Calculated properties

ordered Ta0.5Nb0.5W (space group P4/mmm, No. 123) / PET-OMAD-S (machine-learned potential) / volume: 17 Å³ per atom
L10 IrNb, Cd at the Nb position (Cd(Nb)), on 1 of 16 sublattice sites / HSE12s / density of states within about 0.4 eV of the Fermi level: 0.636 states/eV per atom
Ba5Sr4Ca4 (space group P-1), neutral Ba vacancy (site 1 of 3), 26-atom cell / r2SCAN / density of states within about 0.4 eV of the Fermi level: 1.428 states/eV per atom
Al3Fe2Mn (space group P4/mmm, No. 123) / rev-vdW-DF2 / net magnetic moment: 0.5 μB per atom